Calculated properties

RbGa2Al5O2N6 in Cmc21, no. 36, (010)-oriented surface | band alignment in G0W0 (on r2SCAN's bands) | IP (G0W0, most stable surface) 2.50 eV | G0W0 electron affinity -2.65 eV
Cs3BaSrBiO6 in C2, no. 5, (001)-oriented surface | G0W0 from r2SCAN, with the vacuum from r2SCAN (remark: about 1.4 eV more on a face of like energy) | IP (G0W0, most stable surface) 3.02 eV | G0W0 electron affinity -0.40 eV
orthorhombic strontium hafnate in Pnma, no. 62, (001)-oriented surface | G0W0 from r2SCAN, with the vacuum from r2SCAN (remark: from the mean of two faces 1.7 eV apart; about 1.9 eV more on a face of like energy) | IP (G0W0, most stable surface) 6.45 eV | depth of the G0W0 conduction band minimum below the vacuum level at the most stable surface -0.10 eV
calcite CaCO3 in R-3c, (10-14) surface | band alignment in G0W0 (on r2SCAN's bands) | IP (G0W0, most stable surface) 8.63 eV | depth of the G0W0 conduction band minimum below the vacuum level at the most stable surface -0.23 eV